First-principles data

compound & space group & system & functional & remark & result \\
\hline
amorphous InGaZnO_x (In/Ga/Zn molar ratio 3/2/1) & - & O atom (bonded to 3 In and 1 Ga; 3.38 Å from the defect) at an O vacancy holding one H (charge +1; as H on metal; the missing O was bonded to 1 In, 1 Ga and 1 Zn; nearest metals Ga at 1.8 Å, Zn at 1.9 Å, In at 2.3 Å, Ga at 3.2 Å and Ga at 3.5 Å) & LAK on r2SCAN geometries & such values missed their lab check; a learned potential made the glass & nuclear quadrupole coupling constant C_Q of ¹⁷O 2.55 MHz \\
diamond (C) & - & substitutional B dopant adjacent to a substitutional Be dopant (B$_\text{C}$–Be$_\text{C}$), lowest-energy configuration for each charge state & DD-r2SCAN & - & lowest principal value of the force dipole tensor at defect charge q = 0 (positive when it dilates the crystal) 8.1 eV; P$_{2}$ (q = 0), elastic dipole tensor eigenvalue with P$_{1}$ ≤ P$_{2}$ ≤ P$_{3}$ (positive for expansion) 18.9 eV; largest principal value of the elastic dipole tensor in charge state 0 (positive for lattice expansion) 27.0 eV \\
O vacancy with added F near the Si$_{4}$O$_{5}$N$_{2}$/Si(001) interface & - & 0.6 Å deep in Si, measured from interface 2 & HISS & one site in one model; the same calculation in HSE06 missed its lab check & trap energy E$_{T}$ − E$_{V}$ for the +1/0 transition, referenced to the Si valence band 0.65 eV; trap energy E$_{T}$ − E$_{V}$ for the 0/-1 transition, referenced to the Si valence band 1.25 eV \\
W & Im$\bar{3}$m & manganese impurity atom on the (110) facet, surface: vicinal (5 4 $\bar{1}$) (no reconstruction), step-edge direction: [1$\bar{1}$1], terrace width: 11.6 Å, coverage: 1 Mn per 8.2 Å of step, Mn site: terrace adatom & DFT (PBEsol) & - & height relative to the unrelaxed terrace 1.83 angstrom; minimum Mn-W distance 2.47 angstrom \\
Ge & - & As–vacancy pair (As$_\text{Ge}$–V$_\text{Ge}$), M$_{tot}$ = 0 μ_B at q = -1, M$_{tot}$ = 1 μ_B at q = -2 & DD-r2SCAN & the spin is unsure; depends on the cell's size; such values missed their lab check & 0 K emission peak width (FWHM) for capture of a CBM electron by the -1 charge state 0.05 eV; PL band width W(0 K) for hole capture by the -2 state 0.04 eV \\
Sb-substituted InGaZnO$_{4}$ (R3m, 25% of the Zn sublattice, 3.1×10²¹ cm⁻³) & - & crystal whose Ga and Zn sit in distinct layers, charge-neutral dopants in a periodic supercell, lattice of the undoped host from r2SCAN, local symmetry 1, spin-orbit omitted & DFT (r2SCAN) & not checked against measurements; the host is distorted throughout the cell; another form is close in energy, and other methods may prefer it; the valence band edge is ill-defined & change in energy with doping of the lowest level arising from valence band edge splitting -0.875 eV; spectral weight of the lowest VBM-derived level 9 %; E$_{v}$(doped) − E$_{v}$(undoped) for the second-lowest sublevel of the split edge -0.483 eV; spectral weight carried by the second-lowest component of the split valence band maximum 13 %; ΔE on doping of the third-lowest level into which the VB edge splits -0.133 eV; spectral weight of the third-lowest level into which the valence band edge splits 12 % \\
α-cristobalite SiO$_{2}$(101) with a single-silanol density of 4.9 nm⁻² & - & band of the O-H stretch of hydrogen-bonded OH bonded to Si (one mode per cell) at the reacting site after the step O-SiMe3* + MgCp2 → O-Mg(C5H5)* + Si(C5H5)Me3 (earlier: SiMe3(NMe2) binds at O-H and loses NMe2 as HNMe2), 1.6 nm² surface cell & DFT (PBEsol) & not checked against measurements; the product may have lower forms; rough, from few k-points & infrared intensity per cell, sum of the two in-plane polarizations 1300 km/mol \\
Ru(dmpd)2 adsorbed on Ru(0001) & - & dmpd: 2,4-dimethylpentadienyl & rev-vdW-DF2 & - & r(C–H) within the adsorbate 1.16 angstrom \\
wurtzite AlN & P63mc & Co on Al's site, charge +2 & r2SCAN + T-matrix & not checked against measurements; the defect's scattering is probably a little low; a charged defect's resonance can depend on the cell's size & lowest phonon resonance frequency (sharp or broad resonance) in the scattering phase shifts 6.3 THz \\
one Ni adatom at the triangular-microfaceted B step of the Ir(111) surface & - & - & transition-state theory on r2SCAN+rVV10 & this method missed its lab check on barriers; the search for paths was incomplete; a saddle lies slightly off the traced path & periphery-diffusion hopping rate per path along the foot of the step at 25 °C 140 s⁻¹; periphery-diffusion hopping rate per path along the foot of the step at 100 °C 15000 s⁻¹; periphery-diffusion hopping rate per path along the foot of the step at 250 °C 2.9e+06 s⁻¹; periphery-diffusion hopping rate per path along the foot of the step at 400 °C 5.5e+07 s⁻¹ \\
regular O atom near the interface of HfO$_{2}$ on Si(001) & - & 1.2 Å into the amorphous HfO2 from interface 2, the lower (001) face of Si against HfO2, total charge +1, reaction: H in a bond of the channel → H on the interface's O & r2SCAN + transition-state theory with a kT/h prefactor & one path at one site in one model; not checked against measurements & log10 of the backward rate constant in s⁻¹, including ZPE correction, at 125 °C -7.0; log10 of the backward rate constant in s⁻¹, including ZPE correction, at 400 °C 1.4 \\
bare Ta(110) & - & ordered monolayer of the carboxylic acid C13H10O2 (R-COOH → RCOO* + ½ H2, R = biphenyl-4-yl), 5.21 molecules per nm², 2 per cell & rev-vdW-DF2 & this kind of calculation missed its lab check; a carboxylate has bent over, and binds through its carbon too & SAM thickness (uncoated surface's top atom to molecules' top atom, H atoms excluded) 10.5 angstrom \\
a-Y$_{2}$Si$_{2}$O$_{7}$ & - & one H2 molecule & r2SCAN+rVV10 & not checked against measurements; a learned potential made the glass & incorporation energy at the lowest-energy site (relative to the isolated gas species, negative if bound, median of 5 supercells) -0.10 eV; dissolution energy at the most favorable site including zero-point energy (referenced to the free gas, negative for binding, median across 5 cells) 0.02 eV \\
initially bare Rh(111), after adsorbing 4.0 Cl per nm² & - & reaction HCl(g) → Cl(surface) + 1/2 H2(g), 0.75 nm² cell & rev-vdW-DF2//r2SCAN+rVV10 & r2SCAN+rVV10 missed its lab check; r2SCAN+rVV10's magnetism here may be an artefact & average reaction energy from zero to this coverage -1.28 eV \\
OsAl & Pm$\bar{3}$m & freestanding (100) thin film (t = 0.45 nm), 3 atomic planes, top and bottom surfaces terminated by aluminum & PBEsol on rescaled r2SCAN geometries & not checked against measurements; the relaxation wasn't fully converged & energy per atom relative to the bulk crystal at 0 K (excess atoms referenced to Al metal) 0.471 eV atom⁻¹; excess energy normalised by nominal surface area (T = 0 K, extra atoms referred to aluminum metal) 1.26 J/m^2 \\
fragmentation SiH$_{3}$SiH(a) → SiH$_{3}$(a) + SiH(a) on (210)-oriented HfSi with silicon termination (axis convention b < c < a) & - & - & rev-vdW-DF2 & - & TS bond distance of the cleaving Si–Si bond 2.74 angstrom; magnitude of the TS imaginary frequency with the slab atoms held fixed 72 cm⁻¹; net Bader charge on the adsorbate in the activated complex -0.96 e; ZPE difference between transition state and initial state -0.05 eV \\
AlN, layered hexagonal, buckling suppressed by constraint, Hf dopant on 6.25% and compensating V$_{cation}$ on 2.08% of cation sites & - & epitaxial constraint: wurtzite-phase (0001), biaxial strain +2%, single quasirandom configuration, Al$_{44}$Hf$_{3}$N$_{48}$ & DFT (r2SCAN) & not checked against measurements & energy relative to the wurtzite film 230.7 meV per formula unit \\
hydroxylated ($\bar{1}$11) surface of monoclinic ZrO$_{2}$ with 4.5 bridging OH groups per nm² & - & surface Zr atom (bonded to 6 O, and to O and C of the adsorbate; 1.3 Å below the adsorbate-free surface's top heavy atom) beside intact adsorbed CO2, areal coverage of 0.75 per square nanometer & PBEsol ΔSCF on r2SCAN+rVV10 geometries & its lab check passed, but had no case like this; a bond of the surface opens; less sure for a transition metal in a compound & Zr 3d5/2 CLS relative to the substrate component 0.38 eV \\
amorphous InGaZnO_x (In/Ga/Zn molar ratio 3/1/2) & - & Zn atom (bonded to 6 O; to 5 O without the defect; 3.75 Å from the defect) at interstitial H (charge -1; as a hydroxyl; nearest metals Ga at 2.3 Å, In at 2.6 Å, In at 2.8 Å, In at 2.8 Å and Ga at 3.0 Å) & LAK on r2SCAN geometries & such values missed their lab check; a learned potential made the glass; it may ionize in a larger cell; metals trap two of the electrons, and in HSE06 such forms are almost never as stable as charge +1 & ⁶⁷Zn quadrupole coupling constant (C_Q) -25.3 MHz \\
amorphous indium-gallium oxide (1:1 In:Ga) & - & O atom (neighbours Ga at 1.85 Å (which has 5 O), Ga at 1.90 Å (6 O), Ga at 1.95 Å (5 O); 3.39 Å from the defect) at an O vacancy holding one H (charge +1; as H on metal; the missing O was bonded to 1 In and 2 Ga; nearest metals Ga at 1.9 Å, In at 2.3 Å, Ga at 2.8 Å, In at 3.5 Å and In at 3.6 Å) & LAK ΔSCF on r2SCAN geometries & not checked against measurements; a learned potential made the glass; without the cell's charged background, about 0.2 eV higher per unit of positive charge & O 1s XPS binding energy shift vs. the mean over O atoms in the defect-free film -0.62 eV \\
initially bare (1$\bar{1}$02) surface of α-Al$_{2}$O$_{3}$ after O → 2 Br exchange at 0.8 O sites per nm² & - & 1.22 nm² supercell & HSE06//r2SCAN+rVV10 & - & ΔE$_{vac}$ vs. the unmodified surface (referenced to the potential deep in the slab) 0.92 eV \\
pristine InP(110) & - & reaction Sb(CH3)3(g) → Sb(CH3)2* + CH3* (dissociative adsorption; Sb(CH3)2 goes to the P atom and CH3 to the In atom) at two top atoms that face each other across a trough (bare In and bare P), cell area 1.47 nm² & HSE06-D3(BJ)//r2SCAN+rVV10 & r2SCAN+rVV10 missed its lab check on barriers & E$_{a}$ (from the adsorbed state) 1.19 eV; TS energy relative to isolated reactants -0.17 eV; reverse barrier height 0.74 eV \\
pristine MgO(100) & - & surface Mg atom (bonded to 5 O, and to Cl of the adsorbate; 0.1 Å above the adsorbate-free surface's top heavy atom; one of 4 alike) beside intact adsorbed TaCl5, areal coverage of 0.71 per square nanometer & r2SCAN on r2SCAN+rVV10 geometries & a bond of the surface opens & Bader effective charge of magnesium in the ground state 1.68 e; Bader atomic charge q(Mg) in the core-hole final state, hole charge counted 2.26 e \\
β-Ga2O3 & C2/m & In on Ga's site next to Sn on Ga's site, charge +1, on the Ga site with 6 O at 1.94 to 2.07 Å, atom: O with 2 Ga at 1.89 to 2.12 Å, 1 Sn at 2.10 Å and 1 In at 2.19 Å, 2.1 Å from the defect & PBEsol ΔSCF on r2SCAN geometries & such values missed their lab check & ΔE$_{B}$(O 1s) relative to the same site in the perfect lattice 0.58 eV; O 1s XPS chemical shift vs. the mean of all oxygen sites in the defect-free crystal 0.69 eV \\
cyclo[C(CHCH2)CHCHCHCH] adsorbed on Ni-terminated δ-Ni2Si(100) (axes b < a < c) precovered with 15.3 Si per nm² & - & supercell area of 1.05 nm² & optB88-vdW//rev-vdW-DF2 & the same calculation in rev-vdW-DF2 missed its lab check on clean surfaces & ΔE$_{form}$ (ref. CH$_{4}$(g) and H$_{2}$(g)) 7.01 eV; adsorption energy difference from the bare surface (positive if weaker) 0.96 eV \\
amorphous indium-zinc oxide (1:2 In:Zn) & - & O atom (bonded to 2 In and 2 Zn at 1.98 to 2.22 Å) (the lower in coupling of 2 such), quenched, defect-free, sample ID 7 & HSE06 on r2SCAN geometries & such values missed their lab check; a learned potential made the glass & nuclear quadrupole coupling constant C_Q of ¹⁷O 2.14 MHz \\
Al vacancy in the interfacial region of pseudomorphic Al$_{0.5}$Ga$_{0.5}$N on GaN(0001) & - & Al$_{0.5}$Ga$_{0.5}$N side of interface 2, which is the N-polar (000$\bar{1}$) face of GaN, 1.0 Å in, 4 N nearest neighbours & hybrid DFT (HSE06) & one site in one model; this method missed its lab check & optical (vertical) defect level for charge -2 → -3, referenced to the valence band edge of GaN 2.84 eV; relaxation energy after the vertical transition from charge -2 to -3 0.75 eV; optical (vertical) defect level for charge -3 → -2, referenced to the valence band edge of GaN 1.52 eV; relaxation energy after the vertical transition from charge -3 to -2 0.57 eV; mass-weighted structural difference between the equilibrium geometries in charge states -2 and -3 1.6 amu^½ Å \\
amorphous InGaZnO4 of low density (4.75 g/cm³) & - & In atom (with a share of the trapped electrons; neighbours O at 2.11, 2.13 and 2.13 Å; nearest metal Ga at 2.63 Å; 1.46 Å from the defect) at an O vacancy (charge 0; the missing O was bonded to 2 In and 1 Ga; nearest metals In at 1.5 Å, Ga at 1.7 Å, Zn at 2.5 Å, In at 2.7 Å and Ga at 3.0 Å) & LAK on r2SCAN geometries & such values missed their lab check, which had only other elements; a learned potential made the glass; includes a lasting rearrangement of the glass & nuclear quadrupole interaction constant C_Q(¹¹⁵In) -271 MHz; asymmetry parameter η of the electric field gradient tensor 0.74 \\
O vacancy near an interface of the Al$_{2}$O$_{3}$/SiO$_{2}$/Si(001) stack & - & bottom Si(001)/a-SiO$_{2}$ interface #4, 2.6 Å into the a-SiO$_{2}$, site bonded to 2 Si & hybrid DFT (HSE06) & one site in one model; the defect moves or rebonds away from this site & total spin moment in charge state +2 0.00 μB; smallest Si-Si interatomic distance across the vacant site (charge state +2) 3.87 angstrom \\
Mg-doped zinc-blende BeO (16.7% of cations replaced) & - & zero stress, one Be$_{40}$Mg$_{8}$O$_{48}$ special quasirandom structure (SQS) & DFT-LDA & not checked against measurements & relative energy with respect to the wurtzite phase 30.4 meV per formula unit \\
amorphous indium-zinc oxide (1:5 In:Zn) & - & Zn atom (bonded to 4 O; 3.87 Å from the defect) (the higher in coupling of 2 such) at interstitial H (charge +1; as a hydroxyl; nearest metals Zn at 2.4 Å, Zn at 2.4 Å, Zn at 2.6 Å, Zn at 2.6 Å and In at 2.7 Å) & LAK on r2SCAN geometries & such values missed their lab check; a learned potential made the glass & ⁶⁷Zn quadrupole coupling constant (C_Q) 27.6 MHz \\
N_O substitutional defect near the Al$_{2}$O$_{3}$/Al$_{0.25}$Ga$_{0.75}$N(0001) interface & - & 4.5 Å into the amorphous Al2O3 from interface 2, the N face, (000-1), of Al0.25Ga0.75N against Al2O3, at a site bonded to 3 Al, Fermi level at the VBM of Al0.25Ga0.75N, against N2 molecules and O2 molecules & hybrid DFT (HSE06) & one site in one model; not checked against measurements & formation energy for a defect charge of +1 3.90 eV; formation energy for a defect charge of 0 5.09 eV; formation energy for a defect charge of -1 6.98 eV \\